{"compound": "NbPt2Co", "space_group": "#123", "method": "DFT (r2SCAN)", "atomic volume [A^3/atom]": 14.4}
{"compound": "CoNiSi", "space_group": "#62", "system": "under 10 GPa pressure", "method": "DFT (PBEsol)", "atomic volume [A^3/atom]": 10.0}
{"compound": "Ni9AuSn2", "space_group": "#123", "method": "DFT (PBEsol)", "atomic volume [A^3/atom]": 12.3}
{"compound": "wolframite-type NiMoO4", "system": "under 20 GPa pressure", "method": "hybrid DFT (HSE06)", "atomic volume [A^3/atom]": 9.6}